With PET-OMat-S (machine-learned potential), we obtain for Ba4ZnCdAs2Sb2 [No. 8] a volume of 35.3 Å³/atom.
Calculations on the (100) surface of WCoPt2 [I4/mmm] (5.7 Å film) with BEEF-vdW yield a work function of 5.30 eV.